With r2SCAN meta-GGA, we obtain for nitrogen at the selenium position (6-fold site) in Ti3Se4 in P6_3/m (with 12.5% nitrogen) a lattice parameter a of 9.774 Å, a length of lattice vector c of 3.384 Å, an average distance from the dopant site to its 6 nearest neighbors of 2.318 Å and a relative change in mean atomic volume of -7.744 %.

With SG4, we obtain for Hf10Pd5Pt in Cm (two solute atoms far from each other) a DOS within ~0.4 eV of EF of 0.767 states/eV per atom.

Calculations on phosphorus at the selenium position in CuTeSe in P2_13 (with 25% phosphorus) with v2-sregTM yield a DOS within ~0.4 eV of EF of 0.636 states/eV per atom.

Calculations on a (101) film of Cu2Al5 (about 8 Å thick, with Co for the outermost Cu) with DFT (PBEsol) yield a magnetic moment of 0.1 Bohr magnetons per atom.

With rev-vdW-DF2, we obtain for an isolated sheet of Mo2S3Te (remark: doubtful) a conduction band minimum below the vacuum level of 4.8 eV.

Calculations on an isolated sheet of Pd3NiSe8 in C2/m (1 layer thick) with rVV10 yield a VBM depth below vacuum of 5.5 eV.

Calculations on the (001) facet of Pd4As in P-42_1c (slab thickness = 11.3 Å) with DFT-LDA yield a calculated bandgap energy of 0.0 eV.

Calculations on osmium at the iron position in MnFePt4Ga2 in P4/mmm (1 of 4 replaced) with r2SCAN meta-GGA yield a degree of spin polarisation around EF of -19.78 % and a largest on-site spin moment of 4.093 μ_B.